Computed values

compound & symmetry & case & method & remark & result \\
\hline
CdZn7Se8 & F-43m & - & r²SCAN & signs depend on the cell's orientation & piezoelectric constant e14 -0.03 C/m2 \\
tetragonal AgBO2 & No. 122 & at 300 K & r²SCAN & - & κ_L ∥ a (within one 100 nm grain) 6.2 W m-1 K-1; κ_L ∥ b (within one 100 nm grain) 6.2 W m-1 K-1; single-grain lattice thermal conductivity κ_l (c axis, 100 nm grain) 5.8 W m-1 K-1 \\
rhombohedral TlDyTe2 & No. 166 & conduction electrons & r²SCAN + SOC & The undoped crystal's own electrons and holes change the coefficient by 10 μV/K or more up to 10¹⁸ per cm³ at 600 K and up to 10¹⁹ at 900 K, and the second set's often at heavier doping and lower temperature too. Those values hang on the gap, and on giving electrons and holes the same relaxation time. r2SCAN usually makes a gap too narrow. In the DFT code and without spin-orbit coupling, HSE06 gives these bands a gap of 0.95 eV & thermopower S with 1e+18 carriers/cm³ at 600 K -658 μV/K; thermopower S with 1e+19 carriers/cm³ at 600 K -490 μV/K; thermopower S with 1e+20 carriers/cm³ at 600 K -293 μV/K; thermopower S with 1e+21 carriers/cm³ at 600 K -103 μV/K \\
1H-CaAlSi & - & - & r²SCAN & - & superconducting critical temperature T_c at μ* = 0.10 6.4 K; superconducting critical temperature T_c at μ* = 0.16 4.0 K \\
orthorhombic Cs3NbSe4 & No. 62 & - & r²SCAN+rVV10 & - & rms displacement u_rms of Se along [100] at T = 298 K 0.161 angstrom; √⟨u_b²⟩ of Se at 298 K 0.190 angstrom; rms displacement of Se along c at 298 K 0.169 angstrom \\
monoclinic KGdGeS4 & No. 4 & at 600 K & r²SCAN+rVV10 & - & lattice thermal conductivity (κ_l) along [100] 0.84 W m-1 K-1; LTC along the b-axis 0.67 W m-1 K-1; phonon thermal conductivity parallel to c 0.40 W m-1 K-1 \\
orthorhombic Ce4O4S3 & No. 55 & at 600 K & r²SCAN & - & κ_L ∥ a (within one 100 nm grain) 0.90 W m-1 K-1; κ_L ∥ b (within one 100 nm grain) 0.72 W m-1 K-1; single-grain lattice thermal conductivity κ_l (c axis, 100 nm grain) 1.3 W m-1 K-1 \\
rhombohedral Na4TlIn3O8 & No. 166 & at 600 K & r²SCAN & - & cutoff frequency for 50% of the phonon heat transport 59 1/cm; cutoff frequency for 90% of the phonon heat transport 188 1/cm \\